Crystal, Symmetry, Case, Method, Remark, Result
BaSrCa2O8, C2/m, -, SevenNet-l3i5 (machine-learned potential), doubtful: it relaxed to a cell whose proportions differ from the given one's by over 8%, enthalpy of formation -1.87 eV per atom
Ti2Mo, No. 69, lattice fixed to that of V2Mo, HSE06 hybrid DFT, -, theoretical E_gap 0.00 eV